With PBE0-D3(BJ)/SMD//B3LYP-D4, we obtain for the aqueous cleavage of the Si-N bond of Si(NHSiH3)(NH2)2-NHSiH3 (a cluster model of silicon nitride) by OH⁻ with N(CH3)4⁺ (3 further explicit waters, etchant at 1 mol/L, its parts already together, associative path) (remark: this method missed its lab check; ωB97M-V's Si-N barriers are far below those from measured etch rates) a Gibbs free energy barrier at 25 °C (largest rise from the reactants or any preceding minimum) of 51.1 kJ mol⁻¹ and a lg(k/s⁻¹) per bond from Eyring theory at 25 °C and c(preassociated etchant) = 1 mol/L of 3.8.
With PBE0-D3(BJ)/SMD//B3LYP-D4, we obtain for the Si–Si bond-breaking reaction between OH⁻ and SiF₃-Si(GeH₃)₃, a cluster model for SiGe, in water (3 further explicit waters, etchant at 1 mol/L, associative path) (remark: this method missed its lab check) a Gibbs free energy barrier at 25 °C (largest rise from the reactants or any preceding minimum) of 57.2 kJ mol⁻¹ and a log10 of the Eyring rate constant per bond (s⁻¹) at 25 °C and 1 M etchant of 2.8.
With PBE0-D3(BJ)/SMD//B3LYP-D4, we obtain for the reaction of H₃PO₄ with NbO(OH)₂–ONbO(OH)₂ (model compound for Nb₂O₅) that cleaves the Nb–O linkage in aqueous solution (3 further explicit waters, etchant at 1 mol/L, an alternative to the lowest path found, a path on which the metal first binds the new group) (remark: this method missed its lab check; rough, as a constrained structure stands in for a saddle; the metal has fewer neighbors than in many solids, so may react far more easily than its film; the metal may hold too few waters; ωB97M-V's barriers on metals are below measured ones; forms with a further bridge, which can be much lower, were left out) a Gibbs free energy barrier at 25 °C (largest rise from the reactants or any preceding minimum) of 37.6 kJ mol⁻¹.
Calculations on Hf–O bond cleavage in Hf(OH)₃-OHf(OH)₃ (a cluster model of HfO₂) by HF₂⁻ in aqueous solution (4 further explicit waters, etchant at 1 mol/L, an alternative to the lowest path found, a path on which the metal first binds the new group) with LC-ωPBE-D3(BJ)/SMD//B3LYP-D4 (remark: this method missed its lab check; the metal has fewer neighbors than in many solids, so may react far more easily than its film; the metal may hold too few waters; ωB97M-V's barriers on metals are below measured ones; forms with a further bridge, which can be much lower, were left out) yield a Gibbs free energy barrier at 25 °C (largest rise from the reactants or any preceding minimum) of 58.3 kJ mol⁻¹.
Calculations on the reaction of HF with VO(OH)₂–OVO(OH)₂ (model compound for V₂O₅) that cleaves the V–O linkage in aqueous solution (3 further explicit waters, etchant at 1 mol/L, an alternative to the lowest path found, a path on which the metal first binds the new group) with r2SCAN-D4/SMD//B3LYP-D4 (remark: this method missed its lab check; the metal has fewer neighbors than in many solids, so may react far more easily than its film; the metal may hold too few waters; ωB97M-V's barriers on metals are below measured ones; forms with a further bridge, which can be much lower, were left out) yield a Gibbs free energy barrier at 25 °C (largest rise from the reactants or any preceding minimum) of 58.9 kJ mol⁻¹.
Calculations on aqueous Si–N bond cleavage in Si(NH₂)₃-NHSiH₃ (Si3N4 cluster model) by H2O with the assistance of H₃PO₄ (3 further explicit waters, etchant at 1 mol/L, an alternative to the lowest path found, associative path) with r2SCAN-D4/SMD//B3LYP-D4 (remark: this method missed its lab check; ωB97M-V's Si-N barriers are far below those from measured etch rates) yield a Gibbs free energy barrier at 25 °C (largest rise from the reactants or any preceding minimum) of 36.0 kJ mol⁻¹.
With LC-ωPBE-D3(BJ)/SMD//B3LYP-D4, we obtain for Si-Si bond oxidation by H₂O₂ in water (silicon cluster model SiF₃-SiH(SiH₃)₂) (3 further explicit waters, etchant at 1 mol/L, multistep oxidation) (remark: this method missed its lab check) a Gibbs free energy barrier at 25 °C (largest rise from the reactants or any preceding minimum) of 77.1 kJ mol⁻¹ and a log10 of the Eyring rate constant per bond (s⁻¹) at 25 °C and 1 M etchant of -0.7.
With r2SCAN-D4/SMD//B3LYP-D4, we obtain for the aqueous cleavage of the Zn-O bond of Zn(OH)(H2O)2-OSn(OH)3 (a cluster model of an oxide of In, Ga, Zn or Sn, such as IGZO or ITO) by HF with H3O⁺ (3 further explicit waters, etchant at 1 mol/L, its parts already together, a path on which the metal first binds the new group) (remark: this method missed its lab check; the metal has fewer neighbors than in many solids, so may react far more easily than its film; the metal may hold too few waters; ωB97M-V's barriers on metals are below measured ones; forms with a further bridge, which can be much lower, were left out) a Gibbs free energy barrier at 25 °C (largest rise from the reactants or any preceding minimum) of 38.2 kJ mol⁻¹ and a lg(k/s⁻¹) per bond from Eyring theory at 25 °C and c(preassociated etchant) = 1 mol/L of 6.1.
Calculations on the aqueous cleavage of the Si-N bond of Si(NH2)F2-NHSiH3 (a cluster model of silicon nitride) by two HF (3 further explicit waters, etchant at 1 mol/L, its parts already together, associative path) with PBE0-D3(BJ)/SMD//B3LYP-D4 (remark: this method missed its lab check; probably overstates the barrier, as another protonated group would leave first; rough, as its top isn't a saddle; ωB97M-V's Si-N barriers are far below those from measured etch rates) yield a Gibbs free energy barrier at 25 °C (largest rise from the reactants or any preceding minimum) of 48.1 kJ mol⁻¹ and a lg(k/s⁻¹) per bond from Eyring theory at 25 °C and c(preassociated etchant) = 1 mol/L of 4.4.
Calculations on the reaction SiF₃-OZr(OH)₃ + H₃PO₄ (aqueous Si–O cleavage, Zr silicate cluster model) (3 further explicit waters, etchant at 1 mol/L, associative path) with ωB97M-V/C-PCM//B3LYP-D4 (remark: this method missed its lab check; rough, as its top isn't a saddle; the metal has fewer neighbors than in many solids, so may react far more easily than its film; the metal may hold too few waters; forms with a further bridge, which can be much lower, were left out) yield a Gibbs free energy barrier at 25 °C (largest rise from the reactants or any preceding minimum) of 61.6 kJ mol⁻¹ and a log10 of the Eyring rate constant per bond (s⁻¹) at 25 °C and 1 M etchant of 2.0.
With ωB97M-V/C-PCM//B3LYP-D4, we obtain for the aqueous Si–O cleavage reaction between NH₂OH (reacting at its O site) and Si(OSiH₃)₂F-OSiH₃ (a molecular model of SiO₂) (3 further explicit waters, etchant at 1 mol/L, associative path) (remark: this method missed its lab check) a Gibbs free energy barrier at 25 °C (largest rise from the reactants or any preceding minimum) of 81.8 kJ mol⁻¹ and a log10 of the Eyring rate constant per bond (s⁻¹) at 25 °C and 1 M etchant of -1.5.
With LC-ωPBE-D3(BJ)/SMD//B3LYP-D4, we obtain for the aqueous oxidation of the Si-Sb bond of SiF3-SbH2 (a cluster model of antimony-doped silicon) by HO2⁻ (3 further explicit waters, etchant at 1 mol/L, multistep oxidation) (remark: this method missed its lab check) a Gibbs free energy barrier at 25 °C (largest rise from the reactants or any preceding minimum) of 37.4 kJ mol⁻¹ and a log10 of the Eyring rate constant per bond (s⁻¹) at 25 °C and 1 M etchant of 6.2.